Computed values

Task: estimate the PBE+U result for MgMnW2O8 [C2/m].
Answer: net spin moment 0.42 μ_B/atom

Task: estimate the GGA-PBE result for V₂HfO₆ [C222, No. 21] (spins ferromagnetic).
Answer: net spin moment 0.22 μ_B/atom

Q: What does AM05 give for NbRuO₄ [Cmmm, No. 65]?
A: The net spin moment is 0.14 μ_B/atom.

Q: What does DFT-LDA give for GaInCu₂Co₂ [P-6m2, No. 187]?
A: The net spin moment is 0.30 μ_B/atom.